Simulation summary

AuSn in Pm-3m, no. 221
functional: r2SCAN meta-GGA
density of states within about 0.2 eV of the Fermi level: 0.411 states/eV per atom
mean Fermi velocity: 12.93 10⁵ m/s
energy relative to the P63/mmc structure: 213.2 meV/atom

Ga₄IrRh in P4/mmm, no. 123
functional: MS-B86bl
density of states within about 0.2 eV of the Fermi level: 0.461 states/eV per atom

Zr3RuZn2 in I4/mmm, I4/mmm order with 67% unlike pairs
functional: HSE06 hybrid DFT
calculated band gap: 0.0 eV

Pb₃Se₃TeZn in Pmm2, no. 25
functional: MN12-SX
calculated smallest direct gap: 0.804 eV

Nb₃Ru in P2₁/m, no. 11, same cell size and shape as RuMo₃
functional: r2SCAN meta-GGA
mean distance to the nearest neighbour: 2.648 Å
mean distance from the Nb site to its 12 nearest neighbours: 2.817 Å

Ag₈V in I4/mmm, no. 139, NM calculation
functional: DFT-LDA
calculated band gap: 0.0 eV

Nb₅W₄ in I4/mmm, no. 139, under biaxial strain of -1% in the (001) plane
functional: DFT (PBEsol)
density of states within about 0.2 eV of the Fermi level: 0.741 states/eV per atom
energy relative to the unstrained cell: 4.863 meV/atom
mean in-plane stress, positive in tension: -4.017 GPa

Al₅AsN₄ in R-3m, no. 166
functional: DFT-LDA
density of states within about 0.2 eV of the Fermi level: 0.098 states/eV per atom

In₂La₂Lu₂O in I4/mmm, no. 139
functional: DFT (PBEsol)
elastic constant C33: 112.0 GPa
elastic constant C44: 21.99 GPa
Poisson's ratio (Hill average): 0.270
longitudinal speed of sound in a polycrystal: 3.729 km/s
transverse speed of sound in a polycrystal: 2.093 km/s
elastic Debye temperature: 235.9 K

Ti2RuSi2 in P4/mbm
functional: PET-OMAD-S (machine-learned potential)
shear modulus (Hill average): 92.44 GPa
Young's modulus (Hill average): 234.0 GPa
elastic constant C11: 295.9 GPa
elastic constant C12: 133.7 GPa
elastic constant C13: 118.5 GPa
elastic constant C33: 200.7 GPa

CsNa₂Se₄Ta in I-42m, no. 121
functional: r2SCAN meta-GGA
calculated band gap: 2.4 eV

C₂₂H₁₈N₄O₆S₂ in P2₁/c, no. 14, ε_[100] = +1%, uniaxial
functional: r²SCAN+D3(BJ)-ATM
remark: doubtful
mean electron mass: 5.02 electron masses